Calculated properties

Within r2SCAN, Nb2V4N3 (C2) is found to have a mass per unit volume of 6.967 g cm⁻³, an average nearest-neighbor distance of 2.007 Å, a lattice constant a of 5.009 Å, a unit-cell parameter b of 8.740 Å, a c of 4.703 Å and a cell angle beta (conventional cell) of 92.15 degrees.